Calculated properties

DFT (r2SCAN) run on Ga13C2 (R-3m), (11-20) surface, 7.6 Å film finished: work function = 4.22 eV
r2SCAN+rVV10 run on Ta3Ge2Si4 (C2), (001) surface, 6.7 Å film finished: work function = 4.32 eV